DFT results

Mn3Br8 in C2/m
functional: r2SCAN+U+rVV10
net moment: 1.18 μB per atom

CsCl-type TaW
functional: DFT (r2SCAN)
volume: 16.8 Å³ per atom